With PBEsol, we obtain for monoclinic ordered Ta0.125Nb0.875C [P2/m] an average C-site bond length (6 nearest neighbors) of 2.224 Å.